Computed values

amorphous In-Ga-Zn oxide (In:Ga:Zn = 3:1:2), In atom (bonded to 6 O; 3.88 Å from the defect) at an O vacancy holding two H (charge +2; as one H on metal and a hydroxyl; the missing O was bonded to 1 In and 2 Zn; nearest metals Zn at 1.9 Å, Zn at 2.0 Å, In at 2.1 Å, In at 3.3 Å and Ga at 3.4 Å) / r²SCAN (remark: not checked against measurements; a learned potential made the glass; without the cell's charged background, about 0.2 eV higher per unit of positive charge; with the core hole its sign may differ) / initial-state In 1s binding-energy shift (relative to its element's mean in the defect-free film): 0.26 eV / initial-state In 1s binding-energy shift (relative to the same atom without the defect): 0.04 eV
amorphous indium-zinc oxide (5:1 In:Zn), In atom (bonded to 5 O; 3.42 Å from the defect) at an O vacancy (charge +2; the missing O was bonded to 3 In and 1 Zn; nearest metals In at 2.2 Å, In at 2.3 Å, Zn at 2.7 Å, In at 2.7 Å and In at 3.4 Å) / r²SCAN (remark: not checked against measurements; a learned potential made the glass; without the cell's charged background, about 0.2 eV higher per unit of positive charge; with the core hole its sign may differ) / initial-state In 1s binding-energy shift (relative to its element's mean in the defect-free film): 0.33 eV / initial-state In 1s binding-energy shift (relative to the same atom without the defect): 0.21 eV
amorphous indium-zinc oxide (1:1 In:Zn), In atom (bonded to 6 O; 3.16 Å from the defect) at interstitial H (charge -1; as H on metal; nearest metals Zn at 1.6 Å, Zn at 1.6 Å, In at 2.9 Å, In at 2.9 Å and In at 3.2 Å) / r²SCAN (remark: not checked against measurements; a learned potential made the glass; usually not the lowest form at this charge; includes a lasting rearrangement of the glass; without the cell's charged background, about 0.2 eV higher per unit of positive charge; with the core hole its sign may differ) / initial-state In 1s binding-energy shift (relative to its element's mean in the defect-free film): -0.33 eV / initial-state In 1s binding-energy shift (relative to the same atom without the defect): -0.08 eV
amorphous In-Ga-Zn oxide (In:Ga:Zn = 3:2:1), In atom (bonded to 5 O; 3.64 Å from the defect) at interstitial H (charge -1; as H on metal; nearest metals Ga at 1.7 Å, Ga at 1.9 Å, Ga at 2.8 Å, Ga at 2.9 Å and In at 3.3 Å) / r²SCAN (remark: not checked against measurements; a learned potential made the glass; usually not the lowest form at this charge; without the cell's charged background, about 0.2 eV higher per unit of positive charge; with the core hole its sign may differ) / initial-state In 1s binding-energy shift (relative to its element's mean in the defect-free film): 0.13 eV / initial-state In 1s binding-energy shift (relative to the same atom without the defect): -0.05 eV